First-principles data

[r2SCAN on r2SCAN+rVV10 geometries] hydroxylated monoclinic HfO2(001), with 7.6 bridging OH per nm², surface O atom (bonded to 2 Hf, and to Si of the adsorbate; accepting an H bond from O; 0.1 Å below the adsorbate-free surface's top heavy atom) beside reacted SiMe3Cl (split into C3H9Si (on O) and Cl (on Hf)), coverage 0.95 per nm² (remark: other products may be lower): Bader charge of O (ground state) = -1.48 e, Bader charge of O (with the core hole, counting its charge) = -0.89 e
[r2SCAN] alpha-quartz silica (space group P3221), native Si interstitial, charge +4, atom: O with 3 Si at 1.73 to 1.80 Å, 1.8 Å from the defect: Bader charge of O (ground state) = -1.65 e, change in the Bader charge of O (from the perfect crystal) = -0.03 e
[r2SCAN on r2SCAN+rVV10 geometries] hydroxylated (0001) surface of α-Al2O3 with a bridging OH density of 15.3 nm⁻², O atom (in a molecule with no bond to the surface; bonded to H and C; accepting 2 H bonds from O, donating an H bond to O) of intact adsorbed MeOH, coverage 0.73 per nm²: Bader charge of O (ground state) = -1.25 e, Bader charge of O (with the core hole, counting its charge) = -0.73 e, adsorbate's gain of Bader electrons with the core hole (which overstates the charge transfer) = 0.13
[r2SCAN] InGaZnO4 (space group P2/m), Zn on Ga's site next to a vacancy of O, Ga and Zn ordered in rows, charge +1, on the O site with 2 Ga at 1.88 to 2.15 Å and 2 Zn at 1.97 Å: Bader charge of O (one atom 4.5 Å from the defect's centre) = -1.30 e